{"compound": "AlInGa2O6", "space_group": "R3", "method": "PBE0", "calculated band gap [eV]": 5.17}
{"compound": "PdRuNi2Ge2Si2", "space_group": "Pm", "system": "at 20 GPa", "method": "optB88-vdW", "near-Fermi-level density of states (DOS, window half-width ≈ 0.4 eV) [states/eV per atom]": 0.239}
{"compound": "Cs2PtAuO6", "space_group": "Fm-3m", "method": "PW91", "near-Fermi-level density of states (DOS, window half-width ≈ 0.2 eV) [states/eV per atom]": 1.249}
{"compound": "MgFeClBr3", "system": "2D sheet, +4% uniaxial strain in its plane, at right angles to a shortest lattice vector, other dimensions held", "method": "PET-OMat-S (machine-learned potential)", "strain energy per atom [meV/atom]": 6.409, "in-plane uniaxial stress (+ tensile, − compressive) [N/m]": 1.184}
{"compound": "Si4GeC2Sn", "space_group": "Pm", "system": "+4.5% biaxial strain in the (100) plane, other dimensions held", "method": "GGA-PBEsol", "near-Fermi-level density of states (DOS, window half-width ≈ 0.2 eV) [states/eV per atom]": 0.249}
{"compound": "In2Al2N3As", "space_group": "Cm", "system": "+2.4% uniaxial strain along [010]", "method": "GGA-PBEsol", "strain energy per atom [meV/atom]": 3.628, "σ_uniaxial (tensile > 0) [GPa]": 3.338}
{"compound": "SnSi2", "space_group": "I-4m2", "system": "-2.25% biaxial strain in the (001) plane, other dimensions held", "method": "GGA-PBEsol", "strain energy per atom [meV/atom]": 13.31, "mean in-plane stress σ_∥ (positive = tensile) [GPa]": -4.065}
{"compound": "Cd6SSe5", "space_group": "P3m1", "method": "PET-OMat-S (machine-learned potential)", "atomic volume [Å3/atom]": 29.3}
{"compound": "Ag2CuSn", "space_group": "P21/m", "system": "+4.5% biaxial strain in the (100) plane", "method": "PET-OMAD-S (machine-learned potential)", "strain energy per atom [meV/atom]": 17.16, "mean in-plane stress σ_∥ (positive = tensile) [GPa]": 3.566}
{"compound": "Li4Fe3O6", "space_group": "P1", "method": "PBE+U", "formation energy [eV atom⁻¹]": -1.86}
{"compound": "Sn4SeTe3", "space_group": "P4/mmm", "system": "-3% biaxial strain in the (001) plane", "method": "GGA-PBEsol", "unit cell dimension a [Å]": 4.255, "cell parameter along the c axis [Å]": 12.46, "calculated density [g/cm^3]": 6.893, "⟨d_NN⟩ [Å]": 3.003, "min. Te–1NN distance [Å]": 3.009, "longest Te–X distance (X = first-shell neighbor) [Å]": 3.240}
{"compound": "Cu2PdH2", "space_group": "I4/mmm", "method": "GGA-PBEsol", "wavenumber of the lowest-lying optical phonon at the Brillouin zone centre (negative if imaginary) [1/cm]": 109.6}